Simulation summary

r²SCAN molecular dynamics predicts that the recoil ejection of O from the surface of pristine (111) facet of Cu2O (kick along the outward normal to the O atom, which has 3 O-Cu bonds to the surface and lies 0.01 Å below the highest atom, 1.24 nm² cell at 0 K, one trajectory after a recoil of 7.197 eV) has a kinetic energy of O along the surface normal at t = 5.94 fs of 5.97 eV, a kinetic energy of O along the surface normal at t = 12.99 fs of 3.43 eV, a kinetic energy of O along the surface normal at t = 23.17 fs of 1.52 eV, a kinetic energy of O along the surface normal at t = 34.65 fs of 0.98 eV, a kinetic energy of O along the surface normal at t = 51.74 fs of 0.62 eV and a kinetic energy of O along the surface normal at t = 72.74 fs of 0.45 eV. r²SCAN molecular dynamics predicts that the recoil ejection of O from the surface of fluorinated bixbyite Y2O3(111), with 3.1 bridging F per nm² (kick along the outward normal to the O atom, which has 4 O-Y bonds to the surface and lies 1.78 Å below the highest atom, 1.94 nm² cell at 0 K, one trajectory after a recoil of 12.23 eV) has a kinetic energy of O along the surface normal at t = 4.48 fs of 11.59 eV, a kinetic energy of O along the surface normal at t = 9.16 fs of 10.18 eV, a kinetic energy of O along the surface normal at t = 13.35 fs of 8.50 eV, a kinetic energy of O along the surface normal at t = 19 fs of 6.20 eV, a kinetic energy of O along the surface normal at t = 25.59 fs of 4.51 eV and a kinetic energy of O along the surface normal at t = 31.81 fs of 3.63 eV.